1. Sr2Zn3InAl4 (C222), Ga substituting for Zn (4-fold site), 1 in 9: r2SCAN+rVV10 density of states within about 0.4 eV of the Fermi level 0.303 states/eV per atom
2. NaLaFeWO₆ (P2₁, No. 4): HSE06 hybrid DFT density of states within about 0.4 eV of the Fermi level 0.000 states/eV per atom, largest spin moment on one atom 3.576 μB
3. Pd₃Te₄ (Fd3̄m, No. 227), sulfur incorporated on the tellurium sublattice (S_Te), doped with 3.12% sulfur: vdW-DF3-opt1 density of states within about 0.4 eV of the Fermi level 0.557 states/eV per atom
4. Ga₄Al₄N₅As₃ (Cm, No. 8), neutral missing aluminum atom (v_Al) (next to 2 N), 32-atom supercell: HSE06 hybrid DFT density of states within about 0.4 eV of the Fermi level 0.129 states/eV per atom
5. FeBi₂ (I4/mcm, No. 140), tin incorporated on the bismuth sublattice (Sn_Bi), on 1 of 16 sublattice sites: r2SCAN meta-GGA density of states within about 0.4 eV of the Fermi level 0.636 states/eV per atom, spin polarisation near the Fermi level -46.09 %, largest spin moment on one atom 2.830 μB
6. MnFe (P6̄m2, No. 187), chromium incorporated on the iron sublattice (Cr_Fe), on 1 of 18 sublattice sites: HSE06 hybrid DFT density of states within about 0.4 eV of the Fermi level 0.789 states/eV per atom
7. ordered Cd₀.₇₅Hg₀.₂₅S (Pm3̄m, No. 221): mTASK density of states within about 0.4 eV of the Fermi level 0.103 states/eV per atom
8. Fe₂Ru₃CoAl₆ (Amm2, No. 38): DFT (PBEsol) density of states within about 0.4 eV of the Fermi level 0.810 states/eV per atom, spin polarisation near the Fermi level -44.94 %, largest spin moment on one atom 1.632 μB, energy of mixing from Fe5CoAl6 and Ru5CoAl6 in the Cmmm structure 3.878 meV/atom
9. Rh₅Pt₇ (C2/m, No. 12), aluminum incorporated on the platinum sublattice (Al_Pt) (next to 6 Pt and 6 Rh), on 1 of 21 sublattice sites: DFT (PBEsol) density of states within about 0.4 eV of the Fermi level 1.432 states/eV per atom
10. La₂Ir₄NiGe₃ (P4̄m2, No. 115), gold incorporated on the iridium sublattice (Au_Ir) (site 1 of 3), on 1 of 12 sublattice sites: DFT (PBEsol) density of states within about 0.4 eV of the Fermi level 0.690 states/eV per atom
11. RuI3 (P63/mcm), Mn substituting for Ru, 1 in 6: GAM density of states within about 0.4 eV of the Fermi level 0.978 states/eV per atom, spin polarisation near the Fermi level 8.08 %, net spin moment of the cell 4.643 μB, largest spin moment on one atom 4.144 μB
12. Si3C2Ge (P-4m2), neutral F interstitial, 48-atom cell: r2SCAN meta-GGA density of states within about 0.4 eV of the Fermi level 0.152 states/eV per atom